Calculated properties

formula, symmetry, system, functional, remark, result
lone N atom on free-standing monolayer h-BN with a hexagonal hole made by removing the six atoms of one ring, -, -, rev-vdW-DF2 on r2SCAN+rVV10 geometries, barely checked against measurements, "binding energy (at its deepest site, against the free atom, positive if bound) 5.12 eV; energy relative to ½ N2 (at its deepest site) -0.01 eV; energy relative to an adatom on the pristine sheet (at its deepest site) -4.61 eV"
antiparallel CdCl2 homobilayer with the stacking sequence AbC AcB, -, "site letters run upward through the stack, cations lowercase and anions uppercase", DFT-LDA, not checked against measurements, valence band maximum relative to the vacuum above -7.962 eV; conduction band minimum relative to the vacuum above -4.258 eV
Co monomer on a monolayer of Cu strained pseudomorphically to Rh(111), -, -, transition-state theory on r2SCAN+rVV10 with PBEsol's prefactor, "not checked against measurements; the slab's magnetism may be an artefact; the added element's arrangement is assumed; only a scale, as the barrier is under 3 kT", rate per path of hopping in the easiest direction (25 °C) 3.6e+11 s⁻¹; rate per path of hopping in the easiest direction (100 °C) 5.5e+11 s⁻¹; rate per path of hopping in the easiest direction (250 °C) 8.8e+11 s⁻¹; rate per path of hopping in the easiest direction (400 °C) 1.1e+12 s⁻¹
Re, "P63/mmc, #194", substitutional Ta solute on the Re site at the (0001) deformation fault (I2), PBEsol on r2SCAN geometries, not checked against measurements, "segregation energy (on the site nearest the fault plane, negative if bound) -0.434 eV"
pristine (100) face of TiN, -, "ordered monolayer of the thiol C11H22S (R-SH → RS* + ½ H2, R = undec-10-enyl), packing density 3.74 molecules/nm², 1 per supercell", r2SCAN+rVV10 on rev-vdW-DF2 geometries, this kind of calculation missed its lab check; such changes were mostly too negative, change in work function on coating 1.33 eV
Al2O3 on (0001) GaN, -, N atom (bonded to 4 Ga at 1.90 to 1.95 Å; 3.2 Å from the defect's centre; 1.7 Å into the GaN from the interface at the Ga face (0001) of GaN) at an N vacancy with added O (charge +1; 1.5 Å into the GaN from the interface at the Ga face (0001) of GaN) in a stack, r2SCAN ΔSCF on HSE06 geometries, atoms' shifts narrowly missed their lab check; one small model of the interface; the glass has partly ordered, core-level N 1s binding-energy shift (relative to the mean line inside the GaN without the defect) 0.43 eV
(111)-oriented InAs surface, "F-43m, #216", "outermost As atom on the As-terminated side of a relaxed In/As-terminated slab, 21.2 Å thick, 1×1 surface cell, interlayer spacing 2.65 Å at the cut", DFT (r2SCAN), may depend on the slab's thickness, outward displacement from the bulk site 0.00 Å; lateral displacement from the bulk site 0.00 Å; Bader charge -0.62 e; shortest As-In distance 2.628 Å; atomic magnetic moment 0.31 μB
bulk body-centred tetragonal (P42/mnm) ZnO, -, -, LDA on r2SCAN+rVV10 geometries, not checked against measurements, energy relative to the bulk wurtzite (P63mc) phase 73.0 meV per cation